Calculated properties

| compound | system | theory | remark | Zn 2p core-level binding energy shift relative to the Zn average in the defect-free film [eV] |
|---|---|---|---|---|
| a-InGaZnO4 at a low density of 4.75 g/cm³ | Zn atom (neighbours O at 1.89, 1.92, 2.00 and 2.05 Å; nearest metal Ga at 2.99 Å), quenched sample no. 5, free of defects | r2SCAN ΔSCF | not checked against measurements; a learned potential made the glass | -0.20 |